crystal; space group; system; functional; remark; result
Cu1 In1 S2; -; (010)-oriented film, ~8 Å thick, indexed on the ordered crystal's axes, outermost S replaced by Te; HISS; -; calculated minimum direct band gap 2.277 eV
Au1 Ni1 Pd2; R-3m, no. 166; (10-10)-oriented surface, 7.9 Å thick layer; r²SCAN; -; "mean nearest-neighbour (NN) spacing 2.573 Å; slab thickness between the outermost nuclei 7.667 Å; minimum distance between any two atoms 2.332 Å"
Al3 O6 Y1; -; (100)-oriented film, film thickness ~10 Å, plane indexed on the ordered lattice; r²SCAN; -; E_vac − E_VBM 5.30 eV
Pb2O3; P21/c; (001) surface, 14.4 Å film; LDA; -; E_vac − E_VBM 5.91 eV
Au2 Ge2 Sr3; C2/m, no. 12; -; PET-OMAD-S (machine-learned potential); without LO-TO splitting; highest optical phonon frequency at Γ 188 cm-1
HfRuGa; P-62m; (10-10) surface, 12.1 Å film; r²SCAN; -; γ_surf 2.49 J m-2
ordered Sn0.5Ge0.5Se2; -; nanosheet; revTPSS; -; CBM depth below vacuum 5.50 eV
Ba2 Pd1 Sr3; Immm, no. 71; -; SevenNet-0 (machine-learned potential); -; "shear modulus (VRH average) 5.45 GPa; aggregate Young's modulus Y (VRH) 14.06 GPa; Poisson's ratio (Voigt–Reuss–Hill average) 0.291; longitudinal acoustic velocity (polycrystalline average) 2.307 km/s; vt (polycrystal) 1.253 km/s; Debye temperature derived from elastic moduli 112.0 K"